First-principles data

Within HSE06 hybrid DFT, an antimony substitutional on zinc (Sb_Zn) in ZnInGaO4 (indium gallium zinc oxide) (space group #160) (ordered model, q = +2, S = 1/2) (remark: its small supercell probably lowers the symmetry) is found to have an on-site IFC of Sb (softest axis) of 23.0 eV/Å², a middle eigenvalue of the on-site force-constant matrix of Sb of 27.6 eV/Å² and an on-site force constant of Sb along the stiffest direction of 27.7 eV/Å².